Computed values

bare Ir(111) surface, surface Ir atom (bonded to 9 Ir, and to S of the adsorbate; 0.1 Å above the adsorbate-free surface's top heavy atom; one of 3 alike) beside adsorbed atomic S, adsorbed at an areal density of 0.98/nm² by RPBE ΔSCF on r2SCAN+rVV10 geometries => core-level Ir 4f7/2 binding energy (from the Fermi level, calibrated to one measured line) 60.56 eV, core-level Ir 4f7/2 binding-energy shift (relative to the substrate's own line) -0.25 eV